DFT results

compound	space group	system	theory	volume [Å³ per atom]
ordered In0.5Ga0.5As0.5Sb0.5	R3m	-3% biaxial strain in the (0001) plane	GGA-PBE	28.8